DFT results

- Mg5CdTe6 in Pm: PBEsol+D3(BJ) enthalpy of mixing ΔH_mix from the R3m end members MgTe and CdTe 1.126 meV atom⁻¹